1. AgAl3 in P4/mmm: GGA-PBE lowest optical phonon frequency at Γ (imaginary shown as negative) 67.72 cm⁻¹
2. PdAgSn₈ in #21: MACE-MPA-0 (machine-learned potential) (remark: without LO-TO splitting) top zone-centre optical mode 138 cm⁻¹
3. Ag₂InSb in #139, pressurized to 4 GPa: r2SCAN meta-GGA DOS within ~0.2 eV of EF 0.297 states/eV per atom, mean carrier speed at the Fermi energy 12.06 10⁵ m/s
4. Mo₄S₅Se₃ in #8, -3.6% (100) biaxial strain: mBJ calculated bandgap 1.0 eV